Calculated properties

With HSE06@PBE, we obtain for the (11-20) face of ZnHgS2 in P3m1, #156 (thickness t = 7.9 Å) an electron affinity χ of 4.07 eV.